Q: What does r2SCAN+U give for tetragonal Sr₁₂Fe₁₄O₃₃ (#82)?
A: The atomic volume is 18 Å^3/atom.

Task: estimate the r2SCANh result for triclinic Ca₁₆La₇BeSb₈O₄₈ (#1).
Answer: theoretical electronic band gap 1.5 eV

Q: What does r2SCAN give for an interstitial H atom in tetragonal Zr₄TiN₅ (#87)?
A: The binding energy (BE) of one additional H atom is -1.47 eV, the relaxation volume of one H interstitial is 2.5 Å3 and the total magnetic moment of the cell with one extra H atom relative to the pristine cell is 0.00 μB.

Q: What does r2SCAN+rVV10 give for tetragonal Cs₂Zn₂₅Te₂₆ (#115)?
A: The shear modulus μ is 24 GPa and the Young's modulus is 60 GPa.

Q: What does HSE06 give for monoclinic LiMgCd₄Zn₅InS₁₂ (#10)?
A: The theoretical electronic band gap is 2.7 eV.

Task: estimate the r2SCAN result for TiN (P63/mmc).
Answer: magnetic moment per atom 0.0 Bohr magnetons per atom

Task: estimate the r2SCAN+rVV10 result for Dy2CF2 (R-3m).
Answer: area fraction of {0001} facets in the Wulff shape 77 %

Q: What does r2SCAN give for monoclinic BeSi₄O₉ (#5)?
A: The volumetric mass density is 2.65 g/cm³, the decomposition energy (negative if stable) is 21 meV atom⁻¹ and the crystal binding energy relative to isolated atoms is 6.40 eV per atom.